Crystal, Space group, System, Functional, Remark, Result
Al3 Pt2, P3̄m1, "off-center substitutional Cl at the Al site, Al sublattice, 2d sites", DFT (PBEsol), not checked against measurements, "defect formation energy relative to the lowest-energy Cl site at the Pt-rich limit where a native defect becomes spontaneous 0.00 eV; defect formation energy relative to the lowest-energy Cl site at the Al-rich limit where a native defect becomes spontaneous 3.49 eV; formation energy relative to the most stable Cl site, at the midpoint of the chemical potential range 1.61 eV"
"fluorinated wurtzite ZnO(0001), with 5.6 bridging F per nm²", -, surface O atom (bonded to 4 Zn; 1.7 Å below the surface's top heavy atom; one of 6 alike), PBEsol ΔSCF on r2SCAN+rVV10 geometries, "its lab check passed, but had no case like this; the slab has an unscreened polarization field; the slab's own field lowers the top's lines by roughly 0.2 eV against the substrate's", ΔEB(O 1s) relative to the substrate line 0.01 eV